| Crystal | Space group | Functional | Wavenumber of the lowest-lying optical phonon at the Brillouin zone centre (negative if imaginary) [1/cm] |
|---|---|---|---|
| tetragonal Mg2Hg3S4Se | #119 | PET-OMat-S (machine-learned potential) | 26.17 |